Calculated properties

1. rhombohedral LaAlO3 in #167, interstitial Ag atom: DD-RSH-CAM (remark: a lower state may be missing; less sure for a partly filled d or f shell; r2SCAN misplaces the host's 4f levels; the host's gap may be too wide; this method missed its lab check) (3+/2+) thermodynamic transition level above the valence band edge 1.42 eV, (3+/2+) thermodynamic transition level below the conduction band edge 5.00 eV, (2+/1+) thermodynamic transition level above the valence band edge 2.22 eV, (2+/1+) thermodynamic transition level below the conduction band edge 4.20 eV